DFT results

formula & symmetry & case & expt. & theory & remark & calculated band gap [eV] \\
\hline
orthorhombic perovskite CaZrO$_{3}$(0 0 1) slab & - & 8.3 Å thick film & - & HSE03 & - & 5.0 \\
Ca8Mg2In & Imm2 & (010) surface, 8.8 Å film & - & HSE06 & - & 0.0 \\
Ni$_{5}$Hg & Cmmm & - & - & PBEsol+DMFT & - & 0.0 \\
GaAs & P4$_{2}$/mnm & - & GaAs (cubic, F-43m): band gap = 1.42 eV (direct) & SCAN+rVV10 & - & 0.6 \\
Na$_{4}$InBr$_{5}$ & I4/m & - & - & r2SCAN & - & 2.9 \\
Ir3PtAl4 & P4/mmm & - & - & HSE06 & - & 0.0 \\
Ni$_{2}$InGa$_{2}$(10$\bar{1}$0) slab & P$\bar{3}$m1 & 11.0 Å thick film & - & r2SCAN & - & 0.0 \\
SnGe$_{2}$Se$_{2}$Te & Cmc2$_{1}$ & - & - & r2SCAN & - & 0.8 \\
Mg5La2Y & I4/mmm & (110) surface, 12.9 Å film & - & PBEsol & - & 0.0 \\
CuSO$_{4}$ & P2$_{1}$/m & - & - & HSE06+D3(BJ) & not the ground state & 3.3 \\
Ga$_{2}$AlP$_{3}$(1 0 0) slab & C2 & 5.8 Å thick film & - & LDA & - & 0.5 \\
FeCo$_{8}$ & C2/m & - & - & r2SCAN & - & 0.0 \\
Ni8P & I4/mmm & (100) surface, 10.9 Å film & - & HSE06 & - & 0.0 \\
AgRa2ReS2O4 & I4/mmm & - & - & SCAN & - & 1.1 \\
Sc$_{2}$Au$_{4}$ZnGa(11$\bar{2}$0) slab & R$\bar{3}$m & 4.6 Å thick film & - & HISS & - & 0.0 \\
MnNi$_{2}$S$_{6}$ & C2/m & 2D slab, 2 ML & - & HISS & - & 0.5 \\
FeCo$_{7}$(11$\bar{2}$0) slab & P$\bar{6}$m2 & 6.1 Å thick film & - & HISS & - & 0.0 \\
InAl$_{5}$Se$_{5}$S & Cm & - & - & r²SCAN-L & - & 1.5 \\
Ag$_{4}$CuIn$_{3}$(11$\bar{2}$0) slab & P3m1 & 7.7 Å thick film & - & HSE12s & - & 0.0 \\
Zn$_{2}$ZrF$_{8}$(1 0 0) slab & C2/m & 9.4 Å thick film & - & r2SCAN & - & 5.5 \\
SrMnSb$_{2}$(1 0 1) slab & P4/nmm & 12.2 Å thick film & - & HSE06 & not the ground state & 0.0 \\
TaIr$_{2}$Ga & - & (100)-oriented film, ~8 Å thick ({110} of the parent tetragonal lattice), outermost Ga replaced by In & - & HLE17 & - & 0.0 \\
Ir$_{5}$Rh(1 1 0) slab & Amm2 & 6.9 Å thick film & - & HSE06 & - & 0.0 \\
Ba$_{2}$Sc$_{2}$Au$_{2}$Te$_{5}$Se & Pm & - & - & N12-SX & - & 0.6 \\